{"formula": "Nb-doped ZnO (P63mc, 2.08% of Zn sites substituted, 8.8×10²⁰ cm⁻³)", "case": "periodic array of neutral dopants, at the undoped r2SCAN lattice, site symmetry m", "xc": "r2SCAN meta-GGA", "remark": "not checked against measurements; another form is close in energy, and other methods may prefer it", "spin-orbit-induced change in the band-filling energy EF − Ec of the undoped host at equivalent rigid-band electron doping [eV]": 0.000}
{"formula": "β-Ga2O3 (C2/m) with Cl on 2.78% of the O sites (1.6×10²¹ cm⁻³)", "case": "periodic array of neutral dopants, site beside 3 Ga (1 of them tetrahedral), at the undoped r2SCAN lattice, site symmetry m", "xc": "r2SCAN meta-GGA", "remark": "not checked against measurements", "spin-orbit-induced change in the band-filling energy EF − Ec of the undoped host at equivalent rigid-band electron doping [eV]": 0.000}
{"formula": "c-Si (Fd-3m) containing 1.5×10²¹ B atoms per cm³ on lattice sites (3.12 at.%)", "case": "periodic array of neutral dopants, at the undoped r2SCAN lattice", "xc": "r2SCAN meta-GGA", "remark": "not checked against measurements", "Δ(EV − EF) due to SOC for the undoped host with rigid bands at the same hole concentration p [eV]": 0.015}
{"formula": "SiGe (F-43m) with Sb on 6.25% of the Si sites (1.5×10²¹ cm⁻³)", "case": "ordered alloy, periodic array of neutral dopants, at the undoped r2SCAN lattice", "xc": "r2SCAN meta-GGA", "remark": "not checked against measurements", "spin-orbit-induced change in the band-filling energy EF − Ec of the undoped host at equivalent rigid-band electron doping [eV]": 0.000}
{"formula": "Si3Ge (P-4m2) with Al on 3.12% of the Ge sites (3.8×10²⁰ cm⁻³)", "case": "ordered alloy, periodic array of neutral dopants, at the undoped r2SCAN lattice", "xc": "r2SCAN meta-GGA", "remark": "not checked against measurements", "Δ(EV − EF) due to SOC for the undoped host with rigid bands at the same hole concentration p [eV]": 0.036}
{"formula": "heavily B-doped Si3Ge (P-4m2) with 1.56% substitution on the Ge sublattice (1.9×10²⁰ cm⁻³)", "case": "ordered alloy, periodic array of neutral dopants, at the undoped r2SCAN lattice", "xc": "r2SCAN meta-GGA", "remark": "not checked against measurements", "Δ(EV − EF) due to SOC for the undoped host with rigid bands at the same hole concentration p [eV]": 0.035}
{"formula": "indium-doped SiGe (F-43m) with a dopant concentration of 2.2×10²⁰ atoms/cm³ (0.926% of the silicon replaced)", "case": "ordered alloy, periodic array of neutral dopants, at the undoped r2SCAN lattice", "xc": "r2SCAN meta-GGA", "remark": "not checked against measurements", "Δ(EV − EF) due to SOC for the undoped host with rigid bands at the same hole concentration p [eV]": 0.051}
{"formula": "Ge (Fd-3m) with As on 1.56% of the Ge sites (6.8×10²⁰ cm⁻³)", "case": "periodic array of neutral dopants, at the undoped r2SCAN lattice, conduction band edge taken at L", "xc": "r2SCAN meta-GGA", "remark": "not checked against measurements", "spin-orbit-induced change in the band-filling energy EF − Ec of the undoped host at equivalent rigid-band electron doping [eV]": 0.000}
{"formula": "Ge (Fd-3m) with In on 0.781% of the Ge sites (3.4×10²⁰ cm⁻³)", "case": "periodic array of neutral dopants, at the undoped r2SCAN lattice, conduction band edge taken at L", "xc": "r2SCAN meta-GGA", "remark": "not checked against measurements", "Δ(EV − EF) due to SOC for the undoped host with rigid bands at the same hole concentration p [eV]": 0.088}
{"formula": "bulk Si (Fd-3m) containing Sb_Si defects at a site fraction of 1.85% (9.2×10²⁰ cm⁻³)", "case": "periodic array of neutral dopants, at the undoped r2SCAN lattice", "xc": "r2SCAN meta-GGA", "remark": "not checked against measurements", "spin-orbit-induced change in the band-filling energy EF − Ec of the undoped host at equivalent rigid-band electron doping [eV]": 0.000}
{"formula": "bulk Ge (Fd-3m) containing Ga_Ge defects at a site fraction of 1.85% (8.1×10²⁰ cm⁻³)", "case": "periodic array of neutral dopants, at the undoped r2SCAN lattice, conduction band edge taken at L", "xc": "r2SCAN meta-GGA", "remark": "not checked against measurements", "Δ(EV − EF) due to SOC for the undoped host with rigid bands at the same hole concentration p [eV]": 0.090}
{"formula": "fluorine-doped SnO2 (P42/mnm) with [F_O] = 8.6×10²⁰ cm⁻³ (1.56% of that sublattice)", "case": "periodic array of neutral dopants, at the undoped r2SCAN lattice", "xc": "r2SCAN meta-GGA", "remark": "not checked against measurements", "spin-orbit-induced change in the band-filling energy EF − Ec of the undoped host at equivalent rigid-band electron doping [eV]": -0.001}